Simulation summary

Task: estimate the DFT-r2SCAN result for tetragonal TiCo4Al3 (I4/mmm) (at 3 GPa).
Answer: DOS within ~0.2 eV of EF 0.475 states/eV per atom, spin polarisation near the Fermi level 68.07 % and largest single-site spin moment (m_max) 0.514 Bohr magnetons

Q: What does DFT-r2SCAN give for In2Al2NAs3 (Amm2) (+4.5% shear strain between [100] and [001])?
A: The average nearest-neighbor distance is 2.254 angstrom, the minimum first-shell distance around As is 2.435 angstrom and the maximum distance from As to its first-shell neighbors is 2.668 angstrom.

Task: estimate the PBEsol+U result for trigonal PbMn2F6 (P-31m).
Answer: largest single-site spin moment (m_max) 4.673 Bohr magnetons

Q: What does WC give for trigonal ScHf3C2Se2 (P3m1) (on the lattice of ScHf3C2S2)?
A: The DOS within ~0.2 eV of EF is 0.305 states/eV per atom.

Q: What does rev-vdW-DF2 give for trigonal ordered VS0.8Se1.2 (P3m1) (-3.6% uniaxial strain along [1-100], other dimensions held)?
A: The DOS within ~0.4 eV of EF is 0.643 states/eV per atom, the strain energy Es is 12.76 meV atom⁻¹ and the stress along the uniaxial loading direction (positive for tension) is -6.279 GPa.

Q: What does PET-MAD-S 1.6 (machine-learned potential) give for LaAuZn2Si (Imm2)?
A: The lowest zone-center optical phonon frequency (negative if imaginary) is 61.85 cm⁻¹.

Q: What does DFT-PBEsol give for monoclinic Cs6H4ClF (C2/m)?
A: The E_f is -0.90 eV per atom.

Q: What does GW (G0W0@HSE06) give for KAgHgS2 (C2/m) (+3% biaxial strain in the (010) plane)?
A: The calculated direct gap Eg,dir is 1.489 eV.

Task: estimate the r²SCAN+D3(BJ) result for C8H22N2O20 (P-1) (at 3 GPa) (remark: doubtful).
Answer: average electron effective mass 6.98 m₀

Q: What does PET-OMAD-S (machine-learned potential) give for orthorhombic Ir7Pt (Fmm2) (+3% uniaxial strain along [001], other dimensions held)?
A: The strain energy Es is 20.89 meV atom⁻¹ and the stress along the uniaxial loading direction (positive for tension) is 14.78 GPa.

Q: What does DD-r²SCANH give for monoclinic C7H8S (P21) (at 2 GPa)?
A: The calculated direct gap Eg,dir is 6.052 eV.

Q: What does DFT-r2SCAN give for Pb5HgSe6 (C2/m) (-0.75% biaxial strain in the (001) plane)?
A: The strain energy Es is 0.703 meV atom⁻¹ and the average in-plane stress (σxx + σyy)/2 (tensile > 0) is -0.506 GPa.